Calculated properties

- Bi2FeNaO6 [R3]: v2-sregTM largest spin moment on one atom 3.984 μB
- GaRh6Ta [P4/mmm]: HSE06 density of states within about 0.2 eV of the Fermi level 0.351 states/eV per atom